DFT results

Calculations on tetragonal Mg₂ScCu₃ (space group P4/mmm) (with the lattice vectors of Mg₂ScPd₃) with DFT (r2SCAN) yield a calculated VBM–CBM gap of 0.00 eV.
With DFT (r2SCAN), we obtain for tetragonal CuGa₃Bi₂Se₂ (space group P4̄m2) a lowest zone-centre optic mode frequency (negative when imaginary) of 29.94 cm-1.